First-principles data

* Ba₄LiCu₂AgAs₄ (space group Cm, no. 8): HSE06 hybrid DFT volumetric mass density 4.908 g/cm3, average nearest-neighbor distance ⟨dNN⟩ 2.671 Å, a-axis lattice constant 15.26 Å, unit cell dimension b 4.865 Å, cell length c 9.943 Å, conventional unit-cell parameter β 90.08 degrees
* Ga₂BN₃ (space group Imm2, no. 44), (100) surface, 4.4 Å thick: r2SCAN meta-GGA electron affinity (EA) 4.1 eV
* CsBrF6 (space group R-3m), (11-20) surface, 8.6 Å film: DFT (PBEsol) electron affinity (EA) 4.6 eV
* Mo₃SnS₆Se₂ (space group P3m1, no. 156), Sn-site Al, 1/4 substitution: r2SCAN meta-GGA near-Fermi-level density of states (DOS, window half-width ≈ 0.4 eV) 0.098 states/eV per atom